Simulation summary

| Compound | Space group | Theory | Magnetic moment per atom [μB per atom] |
|---|---|---|---|
| V-Cr-Fe compound VCrFe$_{2}$ | Cmm2, No. 35 | r2SCAN meta-GGA | 0.0 |
| MoCr$_{2}$Ge (molybdenum chromium germanide) | Ama2, No. 40 | r2SCAN meta-GGA | 0.0 |